DFT (PBE) run on Sr2RuNbO6 [I4/m], neutral O monovacancy (VO) (6-fold site), supercell size: 30 atoms finished: average DOS within approximately ±0.4 eV of the Fermi level = 0.317 states/eV per atom, spin polarisation near the Fermi level = -64.89 %, total spin moment per cell = 2.995 μ_B, maximum atom-resolved spin moment = 1.188 μ_B
vdW-DF-cx run on B1 TaC (110), 6.3 Å slab finished: average DOS within approximately ±0.2 eV of the Fermi level = 0.401 states/eV per atom
r2SCAN+rVV10 run on ordered BiSbSe1.5Te1.5 [Cm], ultrathin sheet, number of layers: 1 (remark: doubtful) finished: E_vac − E_VBM = 5.76 eV
DFT-LDA run on SnSi3H, sheet, with Cl for the outermost H finished: EA = 5.20 eV
DFT (PBE) run on Ni2MnGa (100) [I4/mmm], 3.7 Å slab (remark: doubtful: it includes the strain energy of another functional's geometry) finished: surface formation energy = 1.68 J/m^2
r2SCAN meta-GGA run on ScIn2Cu3O6 (010) [C2/m], 9.8 Å slab finished: mean distance to the closest neighbouring atom = 1.891 Å, geometric slab thickness excluding atomic radii = 8.087 Å, shortest interatomic distance d_min = 1.807 Å
DFT-LDA run on GaAlN2 [P3m1], neutral Al vacancy, 36-atom cell finished: avg. 1NN radial relaxation around the defect (+ outward, − inward) = 0.222 Å, maximum host-atom displacement Δr_max = 0.225 Å
HSE06 hybrid DFT run on ordered AlTe0.5Se0.5 [P-6m2] finished: calculated bandgap = 1.39 eV